First-principles data

compound; symmetry; case; method; remark; highest Γ-point phonon frequency [cm-1]
YP; Fm-3m; -; SevenNet-l3i5 (machine-learned potential); without LO-TO splitting; 218
CaHgOS; P6_3mc; ε_biax = -0.8% in the (0001) plane; DFT-PBEsol; without LO-TO splitting; 516
GeS; P6_3mc; -; r2SCAN+rVV10; "doubtful: it relaxed to a cell whose proportions differ from the given one's by over 8%; without LO-TO splitting"; 380
GeSSe; P3m1; -; PBE+D3(BJ); without LO-TO splitting; 351